trigonal Zr$_{8}$Ga$_{4}$CN$_{3}$ in P$\bar{3}$m1, trigonal | r2SCAN | bulk modulus: 150 GPa